{"compound": "Si-doped InSb (F-43m, 4.5×10²⁰ cm⁻³, 3.12% of In sites substituted)", "system": "periodic array of neutral dopants, at the undoped r2SCAN+rVV10 lattice, no spin-orbit coupling", "method": "HSE06 on r2SCAN geometries", "remark": "this method missed its lab check", "computed change in the band gap on doping (between the host-like band edges) [eV]": -0.132}
{"compound": "C-doped GaP (F-43m, 3.9×10²⁰ cm⁻³, 1.56% of P sites substituted)", "system": "periodic array of neutral dopants, at the undoped r2SCAN lattice, no spin-orbit coupling", "method": "TASK on r2SCAN geometries", "remark": "the same calculation in HSE06 missed its lab check", "computed change in the band gap on doping (between the host-like band edges) [eV]": -0.003}
{"compound": "Si3Ge (P-4m2) doped with nitrogen to 2.5×10²⁰ cm⁻³ (2.08% of the germanium sites)", "system": "ordered alloy, periodic array of neutral dopants, at the undoped r2SCAN lattice, site symmetry m, no spin-orbit coupling", "method": "LAK on r2SCAN geometries", "remark": "not checked against measurements; another form is close in energy, and other methods may prefer it; other states lie between the host-like edges", "computed change in the band gap on doping (between the host-like band edges) [eV]": -0.022}
{"compound": "diamond (Fd-3m structure) in which arsenic substitutes for 3.12% of the carbon atoms (5.5×10²¹ impurities per cubic centimeter)", "system": "periodic array of neutral dopants, at the undoped r2SCAN lattice, no spin-orbit coupling", "method": "LAK on r2SCAN geometries", "remark": "the same calculation in HSE06 missed its lab check", "computed change in the band gap on doping (between the host-like band edges) [eV]": -0.384}